First-principles data

OFR2 run on tetragonal iridium lead boride (Ir2PbB2) [I4/mmm] finished: mean atomic volume = 13.9 A^3/atom